Calculated properties

PW91 predicts that In2AlP2As in #156 has a me* of 0.05 m_e.